| crystal | symmetry | system | method | volume [Å³ per atom] |
|---|---|---|---|---|
| rhombohedral Bi3SbSTe5 | R3m, rhombohedral | - | r2SCAN+D3(BJ) | 32.7 |
| rhombohedral Pt4Cu3 | R3, rhombohedral | - | GGA-PBEsol | 13.6 |
| RuGa2 | Fddd | - | r²SCAN | 14.0 |
| NbV4Au5 | P4/mmm | - | PET-OMat-S (machine-learned potential) | 16.2 |
| tetragonal HoNi4C4 | P42/nmc, tetragonal | - | GGA-PBE | 9.5 |
| cubic Zn6NAsBi2 | Fm-3m, cubic | - | vdW-DF2 | 22.5 |
| Nb4Au | Fmmm | -1.2% uniaxial strain along [001] | PET-OMAD-S (machine-learned potential) | 17.3 |
| CeLaCd3Pb3 | P-4m2 | +1.2% biaxial strain in the (100) plane | SevenNet-0 (machine-learned potential) | 28.3 |